amorphous InGaZnO4 of low density (5.53 g/cm³), O atom (bonded to 3 In and 1 Ga; 3.52 Å from the defect) at an O vacancy (charge 0; the missing O was bonded to 4 In; nearest metals In at 2.0 Å, In at 2.1 Å, In at 2.5 Å, In at 2.5 Å and Ga at 3.5 Å); r2SCAN (remark: not checked against measurements; a learned potential made the glass; with the core hole its sign may differ); initial-state O 1s core-level shift (CLS) from the mean O binding energy in the defect-free film: 0.56 eV; initial-state O 1s core-level binding energy shift relative to the same atom in the defect-free structure: -0.07 eV